Calculated properties

Formula; Functional; Interatomic distance from silicon to the fluorine atom of the leaving ligand in the reactant [Å]; Overall Wiberg-Mayer bond order between the leaving ligand and the rest of the complex; Relaxed force constant of the dissociating bond [N/m]; net Bader charge on the leaving group in the reactant [e]; non-ZPE-corrected dissociation energy to fragments in their unrelaxed geometries [kJ/mol]
gas-phase reaction SiF4 → SiF3 + F; PBE0-D3(BJ); 1.561; 0.70; 631; -0.84; 665
gas-phase reaction SiF3(NEtMe) → SiF2(NEtMe) + F; PBE0-D3(BJ); 1.582; 0.67; 556; -0.85; 664